First-principles data

crystal	symmetry	functional	mean distance from the Rh site to its 12 nearest neighbours [Å]
monoclinic Rh₂NiAg₃	C2/m	DFT-r2SCAN	2.783